{"formula": "Ge3TeSe2", "sg": "P3m1, #156", "xc": "HSE06 + SOC", "intrinsic a-axis conductivity per unit relaxation time (σa/τ) at T = 300 K [×10¹⁸ per Ω m s]": 8.9e-05, "intrinsic a-axis conductivity per unit relaxation time (σa/τ) at T = 600 K [×10¹⁸ per Ω m s]": 0.047, "intrinsic a-axis conductivity per unit relaxation time (σa/τ) at T = 900 K [×10¹⁸ per Ω m s]": 0.50, "intrinsic σ/τ along c at 300 K [×10¹⁸ per Ω m s]": 9.9e-05, "intrinsic σ/τ along c at 600 K [×10¹⁸ per Ω m s]": 0.051, "intrinsic σ/τ along c at 900 K [×10¹⁸ per Ω m s]": 0.52}
{"formula": "CuMgRhF6", "sg": "P42nm, #102", "xc": "DFT (r2SCAN)", "maximum squared thickness-shear coupling factor [%]": 5.6, "thin-film piezo coefficient e31f (max.) [C/m2]": 0.74, "maximum energy harvesting figure of merit [GPa]": 4.2}